First-principles data

HSE predicts that an O vacancy holding one H (charge 0; as H on metal; the missing O was bonded to 2 In and 2 Ga; nearest metals In at 1.8 Å, Ga at 2.1 Å, In at 2.5 Å, Ga at 2.9 Å and In at 3.0 Å) in amorphous In-Ga oxide (In:Ga = 2:1) (remark: not checked against measurements; a learned potential made the glass; a separate and much higher structure than the next lower charge's; it may ionize in a larger cell) has an energy above the average of the two neighbouring charge states (positive values indicate a form that is never stable) of 2.88 eV.